Computed values

NbW3Al4 in Pm was studied in PBEsol, where its bulk modulus equals 185 GPa. Within HSE06, RbCdCl3 in P6_3/mmc (+0.75% biaxial strain in the (10-10) plane) is found to have a lowest optical phonon at the zone centre (negative if imaginary) of -27.67 cm⁻¹. VSbO5 in P4/nmm was studied in rVV10 (remark: doubtful: it relaxed to a cell whose proportions differ from the given one's by over 8%), where its elastic constant C13 equals 46.67 GPa, its elastic constant C33 equals 57.50 GPa, its elastic constant C44 equals 35.58 GPa and its Poisson's ratio (Hill average) equals 0.287. MgCd2HgS4 in Pm (+2.4% uniaxial strain along [001], other dimensions held) was studied in PBEsol, where its calculated smallest direct gap equals 0.976 eV. B3 MgSe was studied in r2SCAN, where its static dielectric constant equals 6.7. Mg2Cd2ZnSe5 in Imm2 (on the lattice of Mg2Cd2ZnS5) was studied in r2SCAN, where its calculated smallest direct gap equals 2.363 eV. cubic diamond (C) (-2.4% uniaxial strain along [111]) was studied in LDA, where its energy relative to the unstrained cell equals 13.25 meV/atom and its uniaxial stress, positive in tension equals -31.96 GPa. Al3As2Sb in P3m1 was studied in PBEsol, where its lowest optical phonon at the zone centre (negative if imaginary) equals 50.64 cm⁻¹, its mean lattice thermal conductivity at 300 K equals 33.26 W/(m K), its lattice thermal conductivity across the c axis at 300 K equals 37.43 W/(m K), its lattice thermal conductivity along the c axis at 300 K equals 24.94 W/(m K) and its mean lattice thermal conductivity at 300 K with a single isotope of each element equals 33.64 W/(m K). TaHfRu6 in P4/mmm was studied in r²SCAN+SOC, where its calculated band gap equals 0.00 eV. Within LDA, zincblende SiGe is found to have a volume of 20.9 Å³/atom. Within HSE12s, Sr2Mg5Ga3 in Amm2 is found to have a density of states within about 0.4 eV of the Fermi level of 0.453 states/eV per atom. Zn2Y in Fd-3m was studied in r2SCAN, where its phonon-limited resistivity at 300 K equals 35.0 μΩ cm. HfW2TiO8 in Imm2 (on the lattice of HfZr2TiO8) was studied in HSE12, where its calculated band gap equals 0.00 eV. Within PET-OMAD-S (machine-learned potential), Ga4BAs5 in I-4m2 (remark: without LO-TO splitting) is found to have a highest zone-center phonon frequency of 561 cm-1. Within HSE06, Cs2LiInF6 in P-3m1 (+1.5% shear strain between [11-20] and [0001]) (remark: without LO-TO splitting) is found to have a highest zone-center phonon frequency of 500 cm-1. Within r2SCAN, In2SnGeTe4 in P2/m is found to have a bulk modulus of 46 GPa. Within HSE06, NiIn2 in P4/mmm is found to have a volume of 19.5 Å³/atom. InGa2Al2P3Sb2 in Cm was studied in MACE-MPA-0 (machine-learned potential), where its bulk modulus equals 65 GPa. BaCu4As2 in Cmmm (-1.2% biaxial strain in the (100) plane) was studied in r²SCAN+SOC, where its density of states within about 0.2 eV of the Fermi level equals 0.384 states/eV per atom. KCdTlCl6 in P312 was studied in r2SCAN (remark: doubtful: two programs disagree under PBEsol), where its hole mass (harmonic mean over directions) equals 3.849 m_e. Ag2CuVTe4 in P-42m was studied in r2SCAN, where its lattice constant a equals 6.364 Å, its lattice constant c equals 5.976 Å, its density equals 5.767 g/cm³ and its mean distance to the nearest neighbour equals 2.593 Å. La2PtAl3 in R-3m (at 0.5 GPa) was studied in HSEsol, where its calculated band gap equals 0.00 eV. Within LDA, MgPbS2 in P6_3mc is found to have a formation energy of -0.95 eV/atom. BaAuInGe2 in I4mm was studied in HSE06, where its lowest optical phonon at the zone centre (negative if imaginary) equals 54.58 cm⁻¹.